C18H14O2Se2 in No. 2, biaxial ε∥ = -0.75%, (010) plane / r2SCAN+D3(BJ) / strain energy per atom 0.055 meV/atom / average in-plane stress (tensile positive) -0.148 GPa
MgIrRuFeC in No. 47 / DFT-LDA (remark: not the ground state) / total magnetic moment per atom 0.22 Bohr magnetons per atom
intermetallic Ag3Cu3Sn2 in No. 160 / TPSS / mean density of states in a window of roughly ±0.2 eV centred on EF 0.224 states/eV per atom
Ag3Au3In2 in C2, +2% biaxial strain in the (001) plane / MACE-MPA-0 (machine-learned potential) / mean atomic volume 19.2 Å³/atom
intermetallic Ta7Pt6 in No. 166 / HSE12s / mean atomic volume 16.6 Å³/atom
wurtzite-stannite Cu2HgGeS4 / TPSSh / calculated minimum direct band gap 0.927 eV; vs observed: band gap = 1.6 eV (high-temperature orthorhombic)
Pb6SSe4Te in No. 156, biaxial ε∥ = +2.4%, (0001) plane / GFN1-xTB (tight binding) / mean atomic volume 26.5 Å³/atom
Zr3AlN in Cmcm, +3% uniaxial strain along [001] / MS0 / mean density of states in a window of roughly ±0.2 eV centred on EF 0.527 states/eV per atom
C10H8Br2F2N2Pd in No. 2 / HISS+SOC (remark: doubtful) / electron band mass 1.83 m_0
silver zirconium selenide (Ag3ZrSe4) in No. 7 / optB88-vdW (remark: doubtful: it includes the strain energy of another functional's geometry) / total energy with respect to the Fmm2-ordered phase 20.89 meV/atom
SbB3N4 in No. 8 / DFT-LDA (remark: doubtful: it includes the strain energy of another functional's geometry) / formation energy -0.80 eV per atom
copper vanadium oxide (CuV3O8) in No. 12, +1% equibiaxial strain in (010), other strain components zero / SevenNet-l3i5 (machine-learned potential) / strain energy per atom 0.704 meV/atom / average in-plane stress (tensile positive) 0.842 GPa
intermetallic TaRuFeIn in No. 216 / MACE-MPA-0 (machine-learned potential) / formation energy -0.13 eV per atom
barium indium oxide (BaIn2O4) in No. 166 / r2SCAN+D3(BJ) / bulk elastic modulus 100 GPa
AlB4N5 in No. 82, under uniaxial strain of +3% in the [001] direction / PET-MAD-S 1.6 (machine-learned potential) / mean atomic volume 6.8 Å³/atom
Zr3Pt3Ge2Si in No. 189 / HSE06 hybrid DFT / formation energy -1.16 eV per atom
iridium oxide (IrO3) in No. 167 / r2SCAN meta-GGA / length of lattice vector a 4.826 Å / cell length c 12.78 Å / theoretical density 9.281 g/cc / nearest-neighbor distance averaged over all atoms 1.916 Å
tungsten iron silicide (W2Fe3Si) in No. 194, parallel spins / HSE06 hybrid DFT / total magnetic moment per atom 1.34 Bohr magnetons per atom
copper oxide (CuO2) in No. 166 / SevenNet-0 (machine-learned potential) (remark: doubtful: it includes the strain energy of another functional's geometry) / formation energy -0.07 eV per atom
C14H24Si2 in No. 12, pressurized to 1 GPa / DFT (PBEsol) / calculated VBM–CBM gap 4.49 eV
AsSe2 in No. 166, fixed SbSe2 cell / HSE12s / calculated VBM–CBM gap 0.00 eV
lanthanum chromium silicide (LaCrSi) in No. 129 / BLYP (remark: doubtful: it includes the strain energy of another functional's geometry) / formation energy -0.23 eV per atom
tungsten manganese telluride (WMn3Te8) in No. 166 / HSE06 hybrid DFT / calculated VBM–CBM gap 0.00 eV
ZrSe2 in R-3m, on the lattice of SnSe2 / vdW-DF2 / G_VRH 12.64 GPa / Young's modulus (Voigt–Reuss–Hill average) 31.76 GPa / single-crystal elastic constant C11 78.41 GPa / single-crystal elastic constant C12 13.29 GPa / single-crystal elastic constant C13 5.98 GPa